First-principles data

According to HSE06 ΔSCF on r2SCAN geometries, an O atom (neighbours Ga at 1.83 Å (which has 4 O), In at 2.10 Å (5 O), In at 2.16 Å (5 O)) in amorphous 1:2:1 indium-gallium-zinc oxide (quenched, defect-free, sample ID 7) (remark: not checked against measurements; a learned potential made the glass) has an O 1s core-level binding energy shift relative to the O average in the defect-free film of -0.18 eV. At the DFT-HSE06 level, N on O's site near the interface of SiO2 on the polar faces of Al0.25Ga0.75N (1.3 Å into the amorphous SiO2 from interface 1, the metal face, (0001), of Al0.25Ga0.75N against SiO2, at a site bonded to 1 Ga + 2 Si) (remark: one site in one model; shallow levels aren't counted) shows a q(EF = E_VBM), Al0.25Ga0.75N of 1 e and a stable charge q at the Al0.25Ga0.75N conduction-band edge Fermi level position of -1 e. At the ωB97M-V//ωB97X-D3(BJ) level, the pre-reaction complex of the gas-phase insertion SiHCl3 + GeH2 → GeH2ClSiHCl2 (spin multiplicity 1) (remark: not checked against measurements) shows an enthalpy at 298 K with respect to the infinitely separated reactants of -27.3 kJ/mol. At the r2SCAN+rVV10 level, the reaction Br* + H* → HBr(g) (recombinative desorption) at two neighbouring rebonded atoms at a step's foot (Ge-Br and Ge-H) on otherwise Cl-covered Si(001)-2×1 with rebonded SB steps (4.73 nm² cell) (remark: not checked against measurements) shows a reaction energy ΔEr to the isolated products of 2.49 eV. According to r2SCAN on HSE06 geometries, a gallium-for-zirconium substitution next to a nitrogen-for-oxygen substitution in monoclinic zirconia (charge +1, spin 1/2, on the O site with 3 Zr at a mean 2.09 Å, about C1 symmetry, nucleus: Zr with 6 O at 2.03 to 2.30 Å and 1 N at 2.23 Å, 2.23 Å from the atom with the most spin) (remark: this charge is never the stable one) has a quadrupolar coupling constant of ⁹¹Zr of -51.9 MHz and a spin density integrated over the atom's Voronoi cell of -0.012 electrons. According to LAK on r2SCAN geometries, F-43m BAs containing 5.7×10²⁰ cm⁻³ of C_B defects (1.56% of B sites) (periodic dopants in the neutral charge state, lattice vectors of the r2SCAN-relaxed undoped host, spin-orbit effects omitted) (remark: the same calculation in HSE06 missed its lab check; its carriers are neither clearly free nor bound) has a computed change in Eg with doping (host-like valence edge to host-like conduction edge) of -0.051 eV. According to transition-state theory on HSE06-D3(BJ)//r2SCAN+rVV10, the ligand transfer F* + GeCl4 → Cl* + GeFCl3, which hands Cl to a top Al atom (originally bonded to 2 O and 2 F) on fluorinated alpha-Al2O3(0001), 10.2 F/nm² (A = 1.37 nm² per surface cell) (remark: r2SCAN+rVV10 missed its lab check on barriers; the products lie above the transition state; the starting site has a lower form) has a log10 of the rate per vacant site in s⁻¹ for barrier crossing from the gas phase, 1 Torr and 150 °C of 0.2, a log10 of the rate per vacant site in s⁻¹ for barrier crossing from the gas phase, 1 Torr and 250 °C of 0.3, a log10 of the rate per vacant site in s⁻¹ for barrier crossing from the gas phase, 1 Torr and 350 °C of 0.4, a log10 of the first-order rate constant in s⁻¹ for reaction of the adsorbed reactant at 150 °C of 6.8, a log10 of the first-order rate constant in s⁻¹ for reaction of the adsorbed reactant at 250 °C of 7.8 and a log10 of the first-order rate constant in s⁻¹ for reaction of the adsorbed reactant at 350 °C of 8.5. According to HSE06 (partly with r2SCAN force constants) + T-matrix, a rhenium-for-magnesium substitution in magnesium oxide (MgO) (q = +2, spin state 2S = 3) (remark: not checked against measurements; the defect's scattering is probably a little low; a charged defect's resonance can depend on the cell's size; leaves out scattering by the defect's spin or reorientation) has a frequency of the lowest phonon-scattering resonance, sharp or broad, determined from scattering phase shifts of 4.4 THz. According to DFT-r2SCAN, a Ga atom (bonded to 3 O and 1 H; to 4 O without the defect; 1.73 Å from the defect) at an O vacancy holding one H (charge +1; as H on metal; the missing O was bonded to 3 Ga; nearest metals Ga at 1.6 Å, Ga at 1.9 Å, Ga at 3.0 Å, Ga at 3.2 Å and Ga at 3.6 Å) in amorphous Ga-Zn oxide (Ga:Zn = 5:1) (remark: not checked against measurements; a learned potential made the glass; includes a lasting rearrangement of the glass; without the cell's charged background, about 0.2 eV higher per unit of positive charge; with the core hole its sign may differ) has an initial-state Ga 1s core-level binding energy shift relative to the Ga average in the defect-free film of 0.97 eV and an initial-state Ga 1s core-level binding energy shift relative to the same atom in the defect-free structure of 0.61 eV. At the DFT-r2SCAN level, a Ga atom (bonded to 4 O; 2.80 Å from the defect) at an O vacancy holding two H (charge +2; as one H on metal and a hydroxyl; the missing O was bonded to 2 Ga and 2 Zn; nearest metals Zn at 1.5 Å, Ga at 1.9 Å, Zn at 2.2 Å, Ga at 2.3 Å and Ga at 3.3 Å) in amorphous 1:3:2 indium-gallium-zinc oxide (remark: not checked against measurements; a learned potential made the glass; without the cell's charged background, about 0.2 eV higher per unit of positive charge; with the core hole its sign may differ) shows an initial-state Ga 1s core-level binding energy shift relative to the Ga average in the defect-free film of 0.09 eV and an initial-state Ga 1s core-level binding energy shift relative to the same atom in the defect-free structure of -0.13 eV. According to DD-PBE0 on HSE06 geometries, an indium-for-hafnium substitution next to a nitrogen-for-oxygen substitution in monoclinic hafnium oxide (P21/c, no. 14) (charge +3, spin 1/2, on the O site with 3 Hf at a mean 2.08 Å, about C1 symmetry, nucleus: O with 4 Hf at 2.11 to 2.26 Å, 2.52 Å from the atom with the most spin) has a ¹⁷O A_iso of -9.56 MHz, an anisotropic ¹⁷O hyperfine coupling constant b (A∥ = a + 2b) of -3.31 MHz, an electric quadrupole interaction constant eQV_zz/h of O-17 of -1.08 MHz and a spin density integrated over the atom's Voronoi cell of 0.019 electrons. At the DFT-r2SCAN level, an In atom (bonded to 6 O at 2.14 to 2.27 Å) in amorphous In-Zn oxide (In:Zn = 2:1) (defect-free, quenched sample 6) (remark: such values missed their lab check, which had only other elements; a learned potential made the glass) shows a ¹¹⁵In quadrupole coupling C_Q (eQV_zz/h) of -130 MHz and a η (EFG) of 0.29. According to r2SCAN+rVV10, WF6 adsorbed on fluorinated hexagonal La2O3(0001), with 15.0 F per nm² (coverage 0.83 per nm², intact) (remark: one of several forms of this termination; the surface is metastable, as it has a lower form) has a closest bonding distance of adsorbate F to surface La of 2.68 Å, a closest bonding distance of adsorbate W to surface F of 2.08 Å and a largest change in tungsten-fluorine bond length on adsorption of 0.074 Å. At the PBEsol at r2SCAN's lattice level, a carbon-on-silicon antisite defect next to a nitrogen-for-carbon substitution in 3C-silicon carbide (F-43m, no. 216) (3C polytype, charge 0, C3v symmetry) shows an average distance between the defect C atom and 3 neighboring C atoms of 1.553 Å and an interatomic distance d_N–Si from the defect N, averaged over 3 adjacent Si atoms of 1.782 Å. At the DFT (LDA) level, polar orthorhombic (Pca21) HfO2 with Sr on 3.12% of the cation sites and Nb on 6.25% of the cation sites (fully relaxed, one Hf29Nb2SrO64 SQS, uniform shift-across (SA) switching path through Pbcm, O passing through the cation planes) (remark: the same calculation in r2SCAN+rVV10 missed its lab check; real films switch at far lower fields) shows a homogeneous-switching coercive field from the path's steepest slope, forward of 19.1 MV/cm and an intrinsic Ec from the steepest slope of the path (backward) of 20.0 MV/cm. At the HSE06 on r2SCAN+rVV10 geometries level, antipolar orthorhombic (Pbca) ZrO2 with Y on 3.12% of the cation sites, Gd on 3.12% of the cation sites and compensating vacancies on 1.56% of the O sites (stress-free, one quasi-random Zr30YGdO63 cell) (remark: not checked against measurements; 4f levels left out) shows a computed E_gap (counting any defect levels) of 4.92 eV.